Simulation summary

Within PBEsol ΔSCF on r2SCAN+rVV10 geometries, a surface Ti atom (bonded to 8 Si, and to 2 C of the adsorbate; level with the adsorbate-free surface's top heavy atom) beside intact adsorbed C2H2 on clean C54 TiSi2(001) surface (coverage 0.64 per nm²) (remark: its lab check passed, but had no case like this; the thin slab distorts; the surface is metastable, as it has a lower form) is found to have a ΔEB(Ti 2p3/2) relative to the substrate line of 0.32 eV.
Within PBEsol ΔSCF on r2SCAN+rVV10 geometries, a surface Ti atom (bonded to 5 O, and to N of the adsorbate; 1.5 Å below the adsorbate-free surface's top heavy atom) beside intact adsorbed NEt3 on (001)-oriented anatase TiO2 after surface hydroxylation (4.7 × 10¹⁴ terminal OH groups/cm²) (coverage 0.78 per nm²) (remark: the real surface's full reconstruction is left out; at best metastable, as a reacted form is lower; less sure for a transition metal in a compound) is found to have a ΔEB(Ti 2p3/2) relative to the substrate line of -0.13 eV.
Within RPBE ΔSCF on r2SCAN+rVV10 geometries, a surface Ti atom (bonded to 5 N, and to Cl of the adsorbate; 0.1 Å above the adsorbate-free surface's top heavy atom; one of 2 alike) beside reacted SOCl2 (split into OS (on Ti) and 2 × Cl (on Ti)) on bare TiN (100) substrate (coverage 0.86 per nm²) (remark: its lab check passed, but had no case like this; other products may be lower) is found to have a ΔEB(Ti 2p3/2) relative to the substrate line of 0.51 eV.